β-oxygen (space group No. 166); DFT-LDA; theoretical VBM–CBM gap 0.6 eV
CrO (space group P42/mmc), -1.6% biaxial strain in the (001) plane; SCAN0; theoretical VBM–CBM gap 4.4 eV
ScGa2YN4 (space group Pmm2); hybrid DFT (HSE06); theoretical VBM–CBM gap 2.5 eV
Nb-Co-Al compound Nb3Co3Al2 (space group No. 155); hybrid DFT (HSE06); theoretical VBM–CBM gap 0.0 eV
TaPt8 (space group I4/mmm); DFT (PBEsol); theoretical VBM–CBM gap 0.0 eV
cadmium magnesium sulfide (Cd2Mg5S7) (space group No. 160); DFT (r2SCAN); theoretical VBM–CBM gap 2.7 eV
CBrN (space group No. 129); HSE06+D3; theoretical VBM–CBM gap 6.6 eV
Mn-Co-Sn compound MnCoSn2 (space group No. 191), spins parallel; DFT-LDA; theoretical VBM–CBM gap 0.0 eV
LiNaAl2Se4 (space group Amm2); hybrid DFT (HSE06); theoretical VBM–CBM gap 2.8 eV
gallium(II) bromide (GaBr2) (space group No. 12), at 3 GPa; rev-vdW-DF2; theoretical VBM–CBM gap 2.1 eV
Ga2MgGeN4 (space group No. 25); HSE12; theoretical VBM–CBM gap 2.7 eV
ZrNb2SeTe5 (space group No. 156), -2.4% biaxial strain in the (0001) plane; vdW-DF-cx; theoretical VBM–CBM gap 0.0 eV
HfTa2Ge3C6 (space group No. 156); DFT-LDA; theoretical VBM–CBM gap 0.0 eV
Sc-Hf-Cd compound Sc3HfCd4 (space group No. 123), on the lattice of Sc3HfZn4; HSE03+SOC; theoretical VBM–CBM gap 0.0 eV
titanium zirconium tin sulfide (TiZrSnS6) (space group No. 148), R-3 order with 0% unlike pairs; PBE0; theoretical VBM–CBM gap 2.0 eV
Ca2HfSe4 (space group I4/mmm); DFT (r2SCAN); theoretical VBM–CBM gap 0.2 eV
C31H19N3 (space group No. 9), -1% biaxial strain in the (001) plane; HSE06+D3(BJ); theoretical VBM–CBM gap 3.2 eV
C2H6Cd (space group No. 14), +2.25% shear strain between [010] and [100]; r2SCAN+D3(BJ)-ATM+SOC; theoretical VBM–CBM gap 4.1 eV
ordered Zr3Ge0.5Si0.5 (space group No. 187); hybrid DFT (HSE06); theoretical VBM–CBM gap 0.0 eV
C10H12P2O4 (space group No. 2); HSE06+D3; theoretical VBM–CBM gap 4.9 eV
Co-Pd-Ni compound Co2Pd2Ni (space group No. 107); optPBE-vdW; theoretical VBM–CBM gap 0.0 eV
BaAg2MnSe4 (space group I222), on the lattice of BaAg2MnS4; MS1; theoretical VBM–CBM gap 0.0 eV
aluminum gold boride (AlAuB4) (space group No. 191), at 12 GPa; DFT (PBEsol); theoretical VBM–CBM gap 0.0 eV
C8H8OS2 (space group No. 2), +1% biaxial strain in the (001) plane; HSE06+D3(BJ); theoretical VBM–CBM gap 2.8 eV